Pb3ZrTi2O9 (Pm), +3.6% biaxial strain in the (001) plane
functional: PBEsol
lattice constant a: 5.990 Å
lattice constant b: 4.110 Å
lattice constant c: 8.734 Å
density: 7.633 g/cm³
mean distance to the nearest neighbour: 2.017 Å
shortest distance from O to its first shell of neighbours: 1.752 Å